DFT (r2SCAN) predicts that Hg2BiF7 (space group Cm, monoclinic) has a volumetric mass density of 9.12 g/cm3, an energy above the convex hull of competing phases of 53 meV/atom and a cohesive energy Ec of 2.90 eV atom⁻¹.

DFT (r2SCAN) predicts that CaCuN (space group P42/mmc) has a volumetric mass density of 4.30 g/cm3, an energy above the convex hull of competing phases of -65 meV/atom and a cohesive energy Ec of 4.25 eV atom⁻¹.

r2SCAN+rVV10 predicts that Ni3GeTe2 (space group P63/mmc, hexagonal) has a volumetric mass density of 7.70 g/cm3, an energy above the convex hull of competing phases of 6 meV/atom, a cohesive energy Ec of 4.22 eV atom⁻¹ and an electronic DOS g(EF) of 0.56 per eV per atom. Measurements on it find a density of 7.89 g/cm³ (hexagonal, X-ray density).

DFT (r2SCAN) predicts that PbZrO3 (lead zirconate) (space group Ima2, orthorhombic) has a volumetric mass density of 8.02 g/cm3, an energy above the convex hull of competing phases of 34 meV/atom and a cohesive energy Ec of 6.12 eV atom⁻¹. In the lab, PbZrO3 (Pbam) shows a density of 8.3 g/cm³.

DFT (PBE) gives Y5CuPb3 (space group P63/mcm) a volumetric mass density of 7.62 g/cm3, an energy above the convex hull of competing phases of 2 meV/atom, a cohesive energy Ec of 4.24 eV atom⁻¹ and an electronic DOS g(EF) of 0.81 per eV per atom.

r2SCAN+rVV10 gives CsNaS2 (space group P63/mmc) a volumetric mass density of 2.97 g/cm3, an energy above the convex hull of competing phases of 67 meV/atom and a cohesive energy Ec of 3.06 eV atom⁻¹.

DFT (r2SCAN) predicts that ilmenite-type sodium niobate has a volumetric mass density of 4.25 g/cm3, an energy above the convex hull of competing phases of -49 meV/atom and a cohesive energy Ec of 5.95 eV atom⁻¹. Measurements on NaNbO3 (lueshite, Pbcm) find a density of 4.575 g/cm³ (X-ray density).

DFT (r2SCAN) gives RbCaH3 (rubidium calcium hydride) (space group Pm-3m, cubic) a volumetric mass density of 2.32 g/cm3, an energy above the convex hull of competing phases of 9 meV/atom and a cohesive energy Ec of 2.46 eV atom⁻¹.

optB86b-vdW predicts that GaTlF6 (space group P312, trigonal) has a volumetric mass density of 6.08 g/cm3 and an energy above the convex hull of competing phases of 17 meV/atom.

r2SCAN+rVV10 gives Rb2Te2S (space group Cc, monoclinic) a volumetric mass density of 4.17 g/cm3, an energy above the convex hull of competing phases of 26 meV/atom and a cohesive energy Ec of 2.84 eV atom⁻¹.

r2SCAN+rVV10 predicts that Ni2CsP2 (space group I4/mmm, tetragonal) has a volumetric mass density of 5.06 g/cm3, a cohesive energy Ec of 4.12 eV atom⁻¹ and an electronic DOS g(EF) of 0.43 per eV per atom.

r2SCAN+D4 predicts that CuI (copper(I) iodide) (space group P4/nmm, tetragonal) has a volumetric mass density of 5.96 g/cm3 and an energy above the convex hull of competing phases of 32 meV/atom. Experiment gives CuI (marshite, F-43m) a density of 5.62 g/cm³ (298 K).

vdW-DF-cx gives antifluorite potassium hexachloropalladate(IV) a volumetric mass density of 2.90 g/cm3 and an energy above the convex hull of competing phases of -109 meV/atom.

r2SCAN+rVV10 gives PbTa2O6 (lead metatantalate) (space group Amm2, orthorhombic) a volumetric mass density of 8.90 g/cm3, an energy above the convex hull of competing phases of 39 meV/atom and a cohesive energy Ec of 6.87 eV atom⁻¹.

r2SCAN+rVV10 predicts that ThAsSe (space group P4/nmm, tetragonal) has a volumetric mass density of 8.86 g/cm3, an energy above the convex hull of competing phases of 7 meV/atom, a cohesive energy Ec of 5.72 eV atom⁻¹ and an electronic DOS g(EF) of 0.33 per eV per atom.

DFT (r2SCAN) gives Ni2EuSi2 (space group I4/mmm, tetragonal) a volumetric mass density of 6.95 g/cm3, an energy above the convex hull of competing phases of -27 meV/atom, a cohesive energy Ec of 4.85 eV atom⁻¹ and an electronic DOS g(EF) of 0.87 per eV per atom.

DFT (LDA) gives GaZn2Se3Br (space group P1, triclinic) a volumetric mass density of 5.27 g/cm3.

DFT (r2SCAN) gives CdPd2Y2 (space group P4/mbm, tetragonal) a volumetric mass density of 7.61 g/cm3, an energy above the convex hull of competing phases of -10 meV/atom, a cohesive energy Ec of 4.32 eV atom⁻¹ and an electronic DOS g(EF) of 0.71 per eV per atom.

r2SCAN+rVV10 gives LaPt (space group Pmma) a volumetric mass density of 11.58 g/cm3, an energy above the convex hull of competing phases of 115 meV/atom, a cohesive energy Ec of 6.30 eV atom⁻¹ and an electronic DOS g(EF) of 0.70 per eV per atom.

DFT (r2SCAN) predicts that Al3Os (space group P63/mmc, hexagonal) has a volumetric mass density of 7.31 g/cm3, an energy above the convex hull of competing phases of 5 meV/atom, a cohesive energy Ec of 5.24 eV atom⁻¹ and an electronic DOS g(EF) of 0.24 per eV per atom.

BEEF-vdW gives V2TlCs3O6F2 (space group P-3m1, trigonal) a volumetric mass density of 4.21 g/cm3.

r2SCAN+rVV10 gives Cu3TeI (space group P213, cubic) a volumetric mass density of 6.32 g/cm3, an energy above the convex hull of competing phases of 151 meV/atom and a cohesive energy Ec of 3.24 eV atom⁻¹.

DFT (r2SCAN) predicts that chalcopyrite cadmium silicon arsenide has a volumetric mass density of 5.04 g/cm3, an energy above the convex hull of competing phases of -48 meV/atom and a cohesive energy Ec of 3.07 eV atom⁻¹. Measurements on it find a density of 5.12 g/cm³ (chalcopyrite, from lattice constants).

r2SCAN+rVV10 gives SrLu2O4 (strontium lutetium oxide) (space group Pnma, orthorhombic) a volumetric mass density of 8.65 g/cm3, an energy above the convex hull of competing phases of -36 meV/atom and a cohesive energy Ec of 6.92 eV atom⁻¹.